Computed values

## monoclinic V6C5 in C2/m, (110) surface, 4.2 Å film
hybrid DFT (HSE06) results
computed E_gap: 0.00 eV
experiment: bulk V6C5 (phase not stated): band gap = 0 eV (metallic, no gap)

## Cl6 In1 Mg1 V1 in P312
optB88-vdW results
computed E_gap: 0.00 eV

## P2 Si2 Ta1 V1 in P4mm
DFT-PBEsol results
computed E_gap: 0.00 eV

## Mo3Pt2N in P4132
DFT (r2SCAN) results
computed E_gap: 0.00 eV

## Cs4BeP2 in R-3m
PBE0+SOC results
computed E_gap: 2.35 eV

## Th1 Zn4 (100) surface in I4/mmm, t_film = 4.2 Å
hybrid DFT (HSE06) results
computed E_gap: 0.00 eV

## Br1 Cl2 I1 Pd1 Rb2 in Amm2
hybrid DFT (HSE06) results
computed E_gap: 2.37 eV

## Ba3 Mg2 (110) surface in P4/mmm, t_film = 6.0 Å
hybrid DFT (HSE06) results
computed E_gap: 0.00 eV

## Y8Zn2In in C2/m, (110) surface, 4.8 Å film
hybrid DFT (HSE06) results
computed E_gap: 0.00 eV

## Ni3Sn-type UPt₃ (0001) surface, t_film = 5.0 Å
rVV10 results
computed E_gap: 0.00 eV
experiment: bulk UPt3 (P63/mmc): band gap = 0 eV (a metal, no gap)

## Ga1 H2 K1 (001) surface in Cmcm, t_film = 9.0 Å
HISS results
computed E_gap: 0.84 eV

## Sn1 Ta5, (010) surface slab, ~14 Å thick ({110} of the parent cubic lattice), outermost Ta replaced by Nb
hybrid DFT (HSE06) results
computed E_gap: 0.00 eV